First-principles data

Compound & Space group & Functional & Mean La-site bond distance (CN = 8) [Å] \\
\hline
LaTaO4 & P2/c & GGA-PBE & 2.527 \\
La$_{2}$NbO$_{8}$Ta & #5 & r2SCAN meta-GGA & 2.506 \\